BEEF-vdW run on rhombohedral Sc₄CoPd₂Zn [R3̄m] finished: DOS near E_F (about ±0.4 eV) = 0.714 states/eV per atom
TASK run on HfRuPtSi2 [I-4m2] finished: DOS near E_F (about ±0.4 eV) = 0.321 states/eV per atom
DFT-LDA run on TiAl12 [Im-3] finished: DOS near E_F (about ±0.4 eV) = 0.546 states/eV per atom
GGA-PBEsol run on triclinic Y₃Ag₃Al₇Ge [P1], pair in the far arrangement finished: DOS near E_F (about ±0.4 eV) = 0.390 states/eV per atom
r²SCAN-L run on cubic Laves phase NbCo₂, Pb substituting for Co, 1 of 16 replaced finished: DOS near E_F (about ±0.4 eV) = 1.467 states/eV per atom
mBEEF run on Cr23C6-type Co₂₃B₆, Ge substituting for Co (next to 3 B), 1 of 23 replaced finished: DOS near E_F (about ±0.4 eV) = 0.764 states/eV per atom, spin polarization near the Fermi level = -54.12 %, net spin magnetisation per cell = 32 μB, highest spin moment of any atom = 2.189 μB
GGA-PBEsol run on orthorhombic La₂Rh₄AgAs₃ [C222], Cu substituting for Rh (site 2 of 3), 1 of 12 replaced finished: DOS near E_F (about ±0.4 eV) = 0.567 states/eV per atom
HSE06 hybrid DFT run on orthorhombic Hf₆Fe₅Ni [Immm], neutral Fe monovacancy (site 2 of 3), 24 atoms/cell finished: DOS near E_F (about ±0.4 eV) = 0.386 states/eV per atom
GGA-PBEsol run on rock-salt scandium mononitride, Na substituting for Sc, 1 of 16 replaced finished: DOS near E_F (about ±0.4 eV) = 0.244 states/eV per atom
GGA-PBEsol run on monoclinic LaCoC [P2₁/c] finished: DOS near E_F (about ±0.4 eV) = 0.545 states/eV per atom
rVV10 run on trigonal TaSn₂S₃Se₃ [P3m1], Br substituting for Se (site 1 of 3), 16.7% Br doping finished: DOS near E_F (about ±0.4 eV) = 0.366 states/eV per atom
GGA-PBEsol run on cubic CmPt₂ [Fd3̄m] (remark: doubtful) finished: DOS near E_F (about ±0.4 eV) = 0.607 states/eV per atom
r²SCAN-L run on TiMo2Al2 [P4/mbm], neutral B interstitial, 30-atom cell finished: DOS near E_F (about ±0.4 eV) = 0.495 states/eV per atom
HSE06 hybrid DFT run on tetragonal Sc₆AlSn [P4/mmm], neutral antisite Al on the Sc sublattice (next to 8 Sc and 4 Sn), 32 atoms/cell finished: DOS near E_F (about ±0.4 eV) = 1.066 states/eV per atom
GGA-PBEsol run on hexagonal TaW₂MoP₄ [P6̄m2] finished: DOS near E_F (about ±0.4 eV) = 0.394 states/eV per atom
r2SCAN meta-GGA run on orthorhombic Ba₄Au₃Zn [Pmm2], neutral antisite Au on the Zn sublattice, 32 atoms/cell finished: DOS near E_F (about ±0.4 eV) = 0.739 states/eV per atom